Computed values

crystal & system & functional & remark & log10 of the ratio of the uptake rate on W(110) to that on SiO2 at 150 °C & log10 of the ratio of the uptake rate on W(110) to that on SiO2 at 250 °C & log10 of the ratio of the uptake rate on W(110) to that on SiO2 at 350 °C \\
\hline
bare W(110) versus amorphous SiO2 with 4.1 OH per nm² & initial uptake of (cyclopentadienyl)tris(dimethylamido)hafnium after the inhibitor butanal (100 Pa; a full layer wherever it stays), precursor at 10 Pa & transition-state theory on r2SCAN+rVV10 (no better than guessing on published processes) & this method missed its lab check on sticking probabilities; first steps on ideal surfaces, not a film's selectivity; one patch of a glass that a learned potential made; the slab has a lower form; this approach missed its lab check on selectivity; uptake on W(110) may be too low & -25.2 & -22.5 & -20.6 \\